Computed values

## amorphous InGaZnO4 (cooled at 3 K/ps), Ga atom (bonded to 5 O; 3.81 Å from the defect) at an O vacancy holding one H (charge +1; as H on metal; the missing O was bonded to 1 In, 1 Ga and 2 Zn; nearest metals Ga at 1.9 Å, Zn at 2.1 Å, Zn at 2.5 Å, In at 2.6 Å and Ga at 3.5 Å)
HSE06 on r2SCAN geometries results
remark: such values missed their lab check; a learned potential made the glass
quadrupole interaction constant C_Q of the ⁷¹Ga nucleus: -16.9 MHz